| formula | symmetry | system | theory | remark | result |
|---|---|---|---|---|---|
| SrGaCl3 | R3c | - | r2SCAN+rVV10 | - | formation enthalpy -1.98 eV per atom |
| Ba2AlSbO6 | Fm-3m | - | a calculation of effective masses (r2SCAN on HSE06's structure, without spin-orbit coupling) | - | ⟨mh*⟩ 1.80 mₑ; m*_DOS,e 0.29 mₑ; effective electron mass mn* in the direction of lowest mass 0.29 mₑ; m*e along the heaviest axis 0.29 mₑ; splitting between the lowest and next conduction bands at the conduction band minimum 3.35 eV; hole density-of-states effective mass 6.19 mₑ |
| Li3MgZn2N3 | Imm2 | - | r2SCAN meta-GGA | - | ε∞ (r2SCAN) 5.58 |
| BPN2 | Pmn21 | temperature: 300, bands: hse06, carriers: holes, doping: 19 | strained cells' stresses (r2SCAN) | - | longitudinal elastic constant supplied to AMSET 402 GPa |
| Ba2H3Cl | P-3m1 | - | r2SCAN meta-GGA | - | magnetic moment per atom 0.00 Bohr magnetons per atom |
| KNaB2O4 | C2 | - | r2SCAN meta-GGA | - | theoretical density 2.44 g/cm³; ΔE vs. competing phases 18 meV/atom; cohesive energy 5.64 eV per atom |
| Ca3Ni4As4 | P-6m2 | - | r2SCAN, for the best-conducting or the mean polarisation | above a zero of ε1 at 3.53 eV that is too damped to count | lowest plasmon energy ħω_p (highest-conductivity or averaged polarization) 14.80 eV |
| PbSbO2Cl | Cmcm | - | r2SCAN+rVV10 | - | formation enthalpy -1.51 eV per atom |
| Li6AlSi2 | P-6m2 | - | r2SCAN meta-GGA | - | magnetic moment per atom 0.00 Bohr magnetons per atom |
| GaSn2I5 | I4/mcm | - | HSE06 hybrid DFT | - | theoretical E_gap 1.89 eV |
| Rb2CaSnO4 | P2/m | - | r2SCAN meta-GGA | - | formation enthalpy -2.07 eV per atom |
| full-Heusler Ru2TiAl | - | - | phonons alone in r2SCAN, at 300 K | - | r2SCAN electron mean free path at 300 K 4.1 nm |
| CaTe3 | P4/mmm | - | DFT (PBEsol) | - | V/N 31.6 Å3/atom |
| RhReAs2Te2 | P21 | - | r2SCAN+rVV10 | - | theoretical density 9.49 g/cm³; cohesive energy 4.49 eV per atom; DOS(EF) 0.16 per eV per atom |
| Li3Ge | Fm-3m | wavelength: 633, thickness: 10 | DFT (PBEsol) | - | minimum plasma energy over polarizations 5.96 eV; intermediate-to-maximum principal plasma frequency ratio 1; width of the transparency window above the lowest plasmon 0.75 eV; 633 nm reflectivity 74 %; localised surface plasmon Q factor (−ε1/ε2) for 633 nm light 2.85; CIELAB lightness 54 |
| Bi(IO3)2Cl | P3 | - | r2SCAN meta-GGA | - | V/N 21.0 Å3/atom |